Computed values

* gaseous Te(tBu)Cl, name: (tert-butyl)chlorotellurium: ωB97M-V//ωB97X-D3(BJ) tellurium 5p content of the orbital vacated by vertical electron removal 87 %, chlorine 3p content of the orbital vacated by vertical electron removal 10 %, r.m.s. radius of the orbital that loses an electron on vertical ionisation 1.8 Å